According to r2SCAN+SOC, tetragonal La2AsSe (P4/mmm, #123) (remark: doubtful: it includes the strain energy of another functional's geometry) has a ΔE relative to the Pmmn configuration of 3.224 meV atom⁻¹.
According to LAK, NiSi (Pmmm) (remark: doubtful: it includes the strain energy of another functional's geometry) has a ΔE relative to the Pmmn configuration of 155.0 meV atom⁻¹.
At the PBEsol+D3(BJ) level, triclinic TeSeO4 (P-1, #2) (remark: doubtful: it includes the strain energy of another functional's geometry) shows a ΔE relative to the Pmmn configuration of -21.73 meV atom⁻¹.